| Formula | Symmetry | Case | Theory | Shortest Cl-Ru distance [Å] | Shortest Cl-Ti distance [Å] | Distance of Cl from the nearest ideal Ru site [Å] |
|---|---|---|---|---|---|---|
| intermetallic RuTi | Pm-3m | Cl_i center, most stable site, Cl next to 2 Ru and 4 Ti | r2SCAN | 2.10 | 2.28 | 1.53 |